## BiOI(001)/SrTiO3(100) junction
r2SCAN+rVV10 results
work of separation: 0.396 J/m²
shortest distance across: 3.18 Å
interface dipole: -0.795 eV

## AlSi on amorphous HfSiO4
DFT (r2SCAN) results
remark: a learned potential made the glass
work function of the parted electrode: 4.21 eV
unrelaxed work of separation: 1.67 J/m²

## Imm2 Cu2SnTe3(010) on I-42d AgInS2(101), fit 2
r2SCAN+rVV10 results
remark: this method failed a lab check: work of separation
work of separation: 0.592 J/m²

## Fm-3m Ni(111) on R-3m KNdS2(0001)
r2SCAN+rVV10 with HSE06 band edges results
remark: this method failed a lab check: a barrier's change between two metals on one substrate; 4f levels left out
electron barrier: 2.78 eV
hole barrier: 0.288 eV

## CrI3(0001)/hexagonal MoTe2(0001) junction
r2SCAN+rVV10 results
work of separation: 0.248 J/m²
shortest distance across: 3.88 Å
interface dipole: 0.191 eV

## InTe(100) on an Y3Al5O12(100) substrate, lattice match 2
r2SCAN+rVV10 with HSE06 band edges results
remark: this method failed a lab check: a barrier's change between two metals on one substrate
electron barrier: 2.58 eV
hole barrier: 3.66 eV

## MgB2(10-11) on a Zn2SnO4(100) [spinel (110)] substrate
r2SCAN+rVV10 with HSE06 band edges results
remark: this method failed a lab check: a barrier's change between two metals on one substrate
electron barrier: -0.112 eV
hole barrier: 2.93 eV

## Au solute in Cu at 500 K
DFT (r2SCAN) results
free energy of segregation to grain boundaries: -0.330 eV
segregation energy at the deepest site: -0.631 eV
volume added per dissolved atom: 7.04 Å³

## Pm-3m ErMg(100) on I4/mcm Cr5B3(001)
r2SCAN+rVV10 results
work of separation: 4.26 J/m²
shortest distance across: 2.70 Å
contact potential: -2.35 eV

## HfIr3(100)/cubic TaN(100) junction
r2SCAN+rVV10 results
work of separation: 4.53 J/m²
shortest distance across: 2.38 Å
contact potential: 2.04 eV

## Ti3Sn/a-ZrO2
r2SCAN with HSE06 band edges results
remark: a learned potential made the glass; doubtful
hole barrier: 4.09 eV

## NiSi2/InAlP2(001) interface
DFT (r2SCAN) results
interface energy: 0.683 J/m²

## Ru2Si/InAlAs2(110) interface
r2SCAN with HSE06 band edges results
remark: this method failed a lab check: a barrier's change between two contacts on one III–V crystal; this method failed a lab check: a barrier's change between two nitrides or other such compounds on Si or Ge
electron barrier: 0.312 eV
hole barrier: 1.05 eV

## vertical CdCl2/phosphorene heterostructure of monolayers
r2SCAN+rVV10 with HSE06 band edges results
electron barrier from the lower sheet into the upper: 0.296 eV

## single-layer WSSe (Se side down) contacted by Cd(0001)
r2SCAN+rVV10 results
unrelaxed work of separation: 0.410 J/m²
spacing: 3.39 Å
work function of the contact: 3.90 eV
change of vacuum level on adding the sheet: 0.769 eV

## PbHfO3/PbHf0.5Ti0.5O3 on KTaO3(001)
a dielectric-dependent hybrid + SOC results
remark: this method failed a lab check: barrier for electrons
electron barrier from the first layer into the second: 0.351 eV